DFT results

Within PET-OMat-S (machine-learned potential), SnCu5Ge (space group P4/mmm) is found to have a Hill-averaged shear modulus G_H of 30.42 GPa, a Young's modulus (Voigt–Reuss–Hill average) of 83.25 GPa, an elastic stiffness c11 of 164.8 GPa, an elastic stiffness c12 of 60.11 GPa, an elastic stiffness c13 of 89.59 GPa and an elastic stiffness c33 of 140.0 GPa.